Computed values

Crystal & Space group & System & Theory & Vacuum work function [eV] \\
\hline
VCrAl & P$\bar{3}$m1, no. 164 & (0001) surface plane & r2SCAN & 3.9 \\